Calculated properties

When Ag3InAl2Se6 (I-4) is calculated with r²SCAN+rVV10, the Ag 4d PDOS per atom integrated over occupied states is 9.9, the centroid of the occupied Ag 4d PDOS (E_VBM = 0) is -3.03 eV, the In 5s PDOS per atom integrated over occupied states is 1.0, the centroid of the occupied In 5s PDOS (E_VBM = 0) is -6.24 eV, the In 5p PDOS per atom integrated over occupied states is 1.6 and the Al 3p PDOS per atom integrated over occupied states is 1.6. When Ca8NiPd2 (Cm) is calculated with DFT-r2SCAN, the Ni 3d PDOS per atom integrated over occupied states is 9.2, the normalized first moment of the occupied Ni 3d projected density of states about E_F is -1.34 eV, the Pd 4d PDOS per atom integrated over occupied states is 9.7 and the normalized first moment of the occupied Pd 4d projected density of states about E_F is -3.00 eV. When barium silver fluoride (Ba2AgF6) (Cmce) is calculated with DFT-r2SCAN, the Ag 4d PDOS per atom integrated over occupied states is 9.3, the centroid of the occupied Ag 4d PDOS (E_VBM = 0) is -2.72 eV, the Ba 5p PDOS per atom integrated over occupied states is 5.9, the centroid of the occupied Ba 5p PDOS (E_VBM = 0) is -10.31 eV, the F 2p PDOS per atom integrated over occupied states is 5.8 and the centroid of the occupied F 2p PDOS (E_VBM = 0) is -2.96 eV. When Ba2LaFe3O9 (P-3m1) is calculated with r²SCAN+U, the Fe 3d PDOS per atom integrated over occupied states is 5.7, the centroid of the occupied Fe 3d PDOS (E_VBM = 0) is -5.60 eV, the O 2p PDOS per atom integrated over occupied states is 5.1 and the centroid of the occupied O 2p PDOS (E_VBM = 0) is -2.26 eV. We ran DFT-r2SCAN on YZn3 intermetallic (Cmcm) and found that its Y 4d PDOS per atom integrated over occupied states is 2.8, its normalized first moment of the occupied Y 4d projected density of states about E_F is -1.92 eV, its Zn 3d PDOS per atom integrated over occupied states is 10 and its normalized first moment of the occupied Zn 3d projected density of states about E_F is -7.26 eV. When ytterbium copper arsenide (Yb2Cu4As3) (P-62m) is calculated with DFT-r2SCAN, the Yb 5d PDOS per atom integrated over occupied states is 2.1, the Yb 4f PDOS per atom integrated over occupied states is 13.7, the normalized first moment of the occupied Yb 4f projected density of states about E_F is -0.31 eV, the Cu 3d PDOS per atom integrated over occupied states is 9.7, the normalized first moment of the occupied Cu 3d projected density of states about E_F is -3.29 eV and the As 4s PDOS per atom integrated over occupied states is 1.5. When CrRh4 intermetallic (I4/m) is calculated with DFT-r2SCAN, the Cr 3d PDOS per atom integrated over occupied states is 4.8, the normalized first moment of the occupied Cr 3d projected density of states about E_F is -2.32 eV, the Rh 4d PDOS per atom integrated over occupied states is 8.2 and the normalized first moment of the occupied Rh 4d projected density of states about E_F is -3.09 eV. When C12H10Cl2HgN2O4 (P-1) is calculated with r²SCAN+rVV10, the C 2p PDOS per atom integrated over occupied states is 2.5, the centroid of the occupied C 2p PDOS (E_VBM = 0) is -5.52 eV, the O 2p PDOS per atom integrated over occupied states is 4.5, the centroid of the occupied O 2p PDOS (E_VBM = 0) is -4.87 eV, the Cl 3p PDOS per atom integrated over occupied states is 5.6 and the centroid of the occupied Cl 3p PDOS (E_VBM = 0) is -1.41 eV. When BaAuGa (P63/mmc) is calculated with DFT-r2SCAN, the Ba 5p PDOS per atom integrated over occupied states is 6.0, the normalized first moment of the occupied Ba 5p projected density of states about E_F is -13.82 eV, the Au 5d PDOS per atom integrated over occupied states is 9.7, the normalized first moment of the occupied Au 5d projected density of states about E_F is -4.73 eV, the Ga 4s PDOS per atom integrated over occupied states is 1.6 and the normalized first moment of the occupied Ga 4s projected density of states about E_F is -6.01 eV. We ran DFT-r2SCAN on BaInSn3 (Cmcm) and found that its Ba 5p PDOS per atom integrated over occupied states is 6.0, its normalized first moment of the occupied Ba 5p projected density of states about E_F is -14.56 eV, its In 5s PDOS per atom integrated over occupied states is 1.2, its normalized first moment of the occupied In 5s projected density of states about E_F is -6.12 eV, its In 5p PDOS per atom integrated over occupied states is 2.2 and its normalized first moment of the occupied In 5p projected density of states about E_F is -3.54 eV. We ran r²SCAN+rVV10 on C30H22N2 (P-1) and found that its C 2p PDOS per atom integrated over occupied states is 2.8, its centroid of the occupied C 2p PDOS (E_VBM = 0) is -5.67 eV, its H 1s PDOS per atom integrated over occupied states is 0.7, its centroid of the occupied H 1s PDOS (E_VBM = 0) is -6.90 eV, its N 2p PDOS per atom integrated over occupied states is 3.0 and its centroid of the occupied N 2p PDOS (E_VBM = 0) is -6.27 eV. We ran DFT-r2SCAN on BaEuAg2Se2F2 (P4mm) and found that its Eu 4f PDOS per atom integrated over occupied states is 6.8, its normalized first moment of the occupied Eu 4f projected density of states about E_F is -0.12 eV, its Se 4p PDOS per atom integrated over occupied states is 4.9, its normalized first moment of the occupied Se 4p projected density of states about E_F is -3.99 eV, its F 2p PDOS per atom integrated over occupied states is 5.6 and its normalized first moment of the occupied F 2p projected density of states about E_F is -6.99 eV. When SrLaY2Fe intermetallic (P4/mmm) is calculated with DFT-r2SCAN, the La 5d PDOS per atom integrated over occupied states is 2.7, the normalized first moment of the occupied La 5d projected density of states about E_F is -1.18 eV, the La 4f PDOS per atom integrated over occupied states is 0.1, the normalized first moment of the occupied La 4f projected density of states about E_F is -0.81 eV, the Y 4d PDOS per atom integrated over occupied states is 2.0 and the normalized first moment of the occupied Y 4d projected density of states about E_F is -1.15 eV. When LaGaAl2 intermetallic (Amm2) is calculated with DFT-r2SCAN, the La 5d PDOS per atom integrated over occupied states is 2.4, the normalized first moment of the occupied La 5d projected density of states about E_F is -1.89 eV, the La 4f PDOS per atom integrated over occupied states is 0.1, the normalized first moment of the occupied La 4f projected density of states about E_F is -1.29 eV, the Ga 4s PDOS per atom integrated over occupied states is 1.1 and the normalized first moment of the occupied Ga 4s projected density of states about E_F is -5.95 eV. We ran r²SCAN+rVV10 on yttrium gallium telluride (Y2GaTe) (Cmcm) and found that its Te 5s PDOS per atom integrated over occupied states is 1.6, its normalized first moment of the occupied Te 5s projected density of states about E_F is -12.40 eV, its Te 5p PDOS per atom integrated over occupied states is 4.5 and its normalized first moment of the occupied Te 5p projected density of states about E_F is -4.07 eV. When lanthanum cobalt germanide (LaCoGe) (Pnma) is calculated with DFT-r2SCAN, the La 5d PDOS per atom integrated over occupied states is 2.4, the normalized first moment of the occupied La 5d projected density of states about E_F is -2.39 eV, the La 4f PDOS per atom integrated over occupied states is 0.2, the normalized first moment of the occupied La 4f projected density of states about E_F is -1.56 eV, the Co 3d PDOS per atom integrated over occupied states is 7.8 and the normalized first moment of the occupied Co 3d projected density of states about E_F is -1.99 eV. We ran DFT-r2SCAN on La12Si5Bi (Immm) and found that its La 5d PDOS per atom integrated over occupied states is 2.2, its normalized first moment of the occupied La 5d projected density of states about E_F is -1.47 eV, its La 4f PDOS per atom integrated over occupied states is 0.1, its normalized first moment of the occupied La 4f projected density of states about E_F is -1.25 eV, its Si 3p PDOS per atom integrated over occupied states is 2.8 and its normalized first moment of the occupied Si 3p projected density of states about E_F is -2.16 eV. When SrTeSe2 (Pm) is calculated with r²SCAN+rVV10, the Te 5s PDOS per atom integrated over occupied states is 1.9, the centroid of the occupied Te 5s PDOS (E_VBM = 0) is -11.06 eV, the Te 5p PDOS per atom integrated over occupied states is 3.8, the centroid of the occupied Te 5p PDOS (E_VBM = 0) is -3.06 eV, the Se 4p PDOS per atom integrated over occupied states is 4.8 and the centroid of the occupied Se 4p PDOS (E_VBM = 0) is -2.49 eV. We ran DFT-r2SCAN on orthorhombic LaP5O14 and found that its La 5d PDOS per atom integrated over occupied states is 1.0, its centroid of the occupied La 5d PDOS (E_VBM = 0) is -3.54 eV, its La 4f PDOS per atom integrated over occupied states is 0.2, its centroid of the occupied La 4f PDOS (E_VBM = 0) is -2.29 eV, its P 3p PDOS per atom integrated over occupied states is 1.1 and its centroid of the occupied P 3p PDOS (E_VBM = 0) is -5.88 eV. We ran r²SCAN+U on sodium titanium vanadium fluoride (NaTiVF6) (C2/c) and found that its Ti 3d PDOS per atom integrated over occupied states is 1.9, its centroid of the occupied Ti 3d PDOS (E_VBM = 0) is -4.13 eV, its V 3d PDOS per atom integrated over occupied states is 3.4, its centroid of the occupied V 3d PDOS (E_VBM = 0) is -0.74 eV, its F 2p PDOS per atom integrated over occupied states is 5.7 and its centroid of the occupied F 2p PDOS (E_VBM = 0) is -6.25 eV. When barium iridium tin boride (Ba2Ir2Sn2B) (C2/m) is calculated with DFT-r2SCAN, the Ba 5p PDOS per atom integrated over occupied states is 6.0, the normalized first moment of the occupied Ba 5p projected density of states about E_F is -13.71 eV, the Ir 5d PDOS per atom integrated over occupied states is 8.1, the normalized first moment of the occupied Ir 5d projected density of states about E_F is -2.94 eV, the Sn 5s PDOS per atom integrated over occupied states is 1.6 and the normalized first moment of the occupied Sn 5s projected density of states about E_F is -7.46 eV. We ran DFT-r2SCAN on indium hafnium sulfide (InHfS2) (R3m) and found that its In 5s PDOS per atom integrated over occupied states is 1.6, its normalized first moment of the occupied In 5s projected density of states about E_F is -4.27 eV, its In 5p PDOS per atom integrated over occupied states is 1.3, its Hf 5d PDOS per atom integrated over occupied states is 2.8, its S 3p PDOS per atom integrated over occupied states is 4.6 and its normalized first moment of the occupied S 3p projected density of states about E_F is -4.31 eV. We ran DFT-r2SCAN on ScRh2Sn intermetallic (P4/mmm) and found that its Sc 3d PDOS per atom integrated over occupied states is 1.8, its normalized first moment of the occupied Sc 3d projected density of states about E_F is -3.21 eV, its Rh 4d PDOS per atom integrated over occupied states is 8.5, its normalized first moment of the occupied Rh 4d projected density of states about E_F is -3.08 eV, its Sn 5s PDOS per atom integrated over occupied states is 1.3 and its normalized first moment of the occupied Sn 5s projected density of states about E_F is -8.87 eV. We ran DFT-r2SCAN on Zr2PtCu intermetallic (Amm2) and found that its Zr 4d PDOS per atom integrated over occupied states is 3.1, its normalized first moment of the occupied Zr 4d projected density of states about E_F is -2.36 eV, its Pt 5d PDOS per atom integrated over occupied states is 8.8, its normalized first moment of the occupied Pt 5d projected density of states about E_F is -4.34 eV, its Cu 3d PDOS per atom integrated over occupied states is 9.6 and its normalized first moment of the occupied Cu 3d projected density of states about E_F is -3.57 eV. When zinc gallium fluoride (ZnGaF6) (R-3) is calculated with DFT-r2SCAN, the Zn 3d PDOS per atom integrated over occupied states is 9.7, the centroid of the occupied Zn 3d PDOS (E_VBM = 0) is -4.30 eV, the Ga 4s PDOS per atom integrated over occupied states is 0.4, the centroid of the occupied Ga 4s PDOS (E_VBM = 0) is -5.40 eV, the Ga 4p PDOS per atom integrated over occupied states is 0.5 and the centroid of the occupied Ga 4p PDOS (E_VBM = 0) is -3.17 eV. When RbZnSbBr6 (P312) is calculated with r²SCAN+rVV10, the Rb 4p PDOS per atom integrated over occupied states is 6.0, the centroid of the occupied Rb 4p PDOS (E_VBM = 0) is -9.71 eV, the Zn 3d PDOS per atom integrated over occupied states is 10, the centroid of the occupied Zn 3d PDOS (E_VBM = 0) is -5.98 eV, the Sb 5s PDOS per atom integrated over occupied states is 2.0 and the centroid of the occupied Sb 5s PDOS (E_VBM = 0) is -7.35 eV. When Mg3Sn(CO3)4 (R32) is calculated with DFT-r2SCAN, the Sn 5s PDOS per atom integrated over occupied states is 1.9, the centroid of the occupied Sn 5s PDOS (E_VBM = 0) is -3.47 eV, the Sn 5p PDOS per atom integrated over occupied states is 0.9, the centroid of the occupied Sn 5p PDOS (E_VBM = 0) is -4.95 eV, the C 2p PDOS per atom integrated over occupied states is 1.4 and the centroid of the occupied C 2p PDOS (E_VBM = 0) is -7.08 eV. When AgScSnSe3 (Cmcm) is calculated with DFT-r2SCAN, the Ag 4d PDOS per atom integrated over occupied states is 9.8, the centroid of the occupied Ag 4d PDOS (E_VBM = 0) is -4.15 eV, the Sc 3d PDOS per atom integrated over occupied states is 1.6, the Sn 5s PDOS per atom integrated over occupied states is 1.8, the centroid of the occupied Sn 5s PDOS (E_VBM = 0) is -6.16 eV and the Sn 5p PDOS per atom integrated over occupied states is 1.9. When Ag3GaAl3 intermetallic (P63/m) is calculated with DFT-r2SCAN, the Al 3p PDOS per atom integrated over occupied states is 2.2 and the normalized first moment of the occupied Al 3p projected density of states about E_F is -4.58 eV. We ran r²SCAN+rVV10 on C9H10AsNO4 (P-1) and found that its As 4p PDOS per atom integrated over occupied states is 1.5, its centroid of the occupied As 4p PDOS (E_VBM = 0) is -5.62 eV, its O 2p PDOS per atom integrated over occupied states is 4.9, its centroid of the occupied O 2p PDOS (E_VBM = 0) is -3.44 eV, its N 2p PDOS per atom integrated over occupied states is 3.7 and its centroid of the occupied N 2p PDOS (E_VBM = 0) is -5.86 eV. When CsAgIn2I8 (P-3) is calculated with r²SCAN+rVV10, the Cs 5p PDOS per atom integrated over occupied states is 6.0, the centroid of the occupied Cs 5p PDOS (E_VBM = 0) is -7.76 eV, the Ag 4d PDOS per atom integrated over occupied states is 9.9, the centroid of the occupied Ag 4d PDOS (E_VBM = 0) is -2.66 eV, the In 5s PDOS per atom integrated over occupied states is 1.1 and the centroid of the occupied In 5s PDOS (E_VBM = 0) is -6.05 eV. We ran r²SCAN+U on Sr4Mn3O8Cl2 (I4/mmm) and found that its Mn 3d PDOS per atom integrated over occupied states is 4.9, its centroid of the occupied Mn 3d PDOS (E_VBM = 0) is -4.07 eV, its O 2p PDOS per atom integrated over occupied states is 5.2, its centroid of the occupied O 2p PDOS (E_VBM = 0) is -2.91 eV, its Cl 3p PDOS per atom integrated over occupied states is 5.7 and its centroid of the occupied Cl 3p PDOS (E_VBM = 0) is -3.52 eV.